First-principles data

At the DFT (r2SCAN) level, Pd4Zr2HfAs4 (Pm, No. 6) shows a bare plasma frequency ω_pl of 0.98 eV, a v_F,rms of 2.59 ×10⁵ m/s, a product of electrical resistivity ρ and carrier mean free path λ of 145 ×10⁻¹⁶ Ω m², a lowest plasma frequency ω_p of 0.74 eV, an ω_p,max of 1.11 eV and a product of bulk resistivity and mean free path (ρ_0λ) along the optimal axis of 98.9 ×10⁻¹⁶ Ω m².
At the DFT (r2SCAN) level, SnAl2Ag9 (P4/mmm, No. 123) shows an Ag 4d PDOS at E_F (states/eV/Ag atom) of 0.054, an Al 3p PDOS at E_F (states/eV/Al atom) of 0.57, a Sn 5s PDOS at E_F (states/eV/Sn atom) of 0.12 and a Sn 5p PDOS at E_F (states/eV/Sn atom) of 0.59.